DFT results

Task: estimate the r2SCAN result for a Ga dangling bond with N_3 back-bonding and an added H, near the Si3N4/GaN interface on the polar faces (0.6 Å into the GaN from interface 1, the Ga face, (0001), of GaN against Si3N4) (remark: one site in one model; a lower structure may be missing; a form with H as a separate proton is probably lower; not checked against measurements).
Answer: binding energy (positive if bound) relative to a free H atom (charge 0 before and after) 3.54 eV and binding energy (positive if bound) relative to a free H atom (Fermi level at the VBM of GaN) 1.57 eV

Task: estimate the HISS result for a C dangling bond (backed by three Si) with added H near the interface of nitrided SiO2 on 4H-SiC(11-20) (0.8 Å into the 4H-SiC from interface 1) (remark: one site in one model; a lower structure may be missing; the same calculation in HSE06 missed its lab check).
Answer: binding energy (positive if bound) relative to a free H atom (charge 0 before and after) 4.51 eV, binding energy (positive if bound) relative to a free H atom (Fermi level at the VBM of 4H-SiC) 4.51 eV, binding energy (positive if bound) relative to a free H atom (Fermi level at mid-gap of 4H-SiC) 4.51 eV and binding energy (positive if bound) relative to a free H atom (Fermi level at the CBM of 4H-SiC) 2.89 eV

Task: estimate the HISS result for defect complex of an oxygen vacancy and an added hydrogen atom near the a-SiO2/a-InGaZnO4 heterointerface (model 2) (1.2 Å into the amorphous InGaZnO4 from interface 1) (remark: one site in one model; the defect moves or rebonds away from this site; a lower state of another sort isn't counted; an unsure charge correction; a lower structure may be missing; the passivant doesn't stay bonded at the defect; its depth differs with its charge; not checked against measurements).
Answer: binding energy (positive if bound) relative to a free H atom (Fermi level at the VBM of amorphous InGaZnO4) 5.68 eV, binding energy (positive if bound) relative to a free H atom (Fermi level at mid-gap of amorphous InGaZnO4) 3.90 eV and binding energy (positive if bound) relative to a free H atom (Fermi level at the CBM of amorphous InGaZnO4) 2.12 eV